Calculated properties

α-cristobalite SiO2(101) at 4.9 single silanols nm⁻² after addition of HCl (4.9 nm⁻²), one impact of a neutral 25 eV Ar atom, normal incidence aimed 1.69 Å from H and 1.79 Å from O, the first 0.7 Å above the top and the second at the top, slab at 0 K, at F_max on the projectile / r2SCAN+rVV10 on r2SCAN geometries (remark: not checked against measurements; one trajectory, not a mean) / potential energy (relative to the slab at rest and the projectile far away) 13.82 eV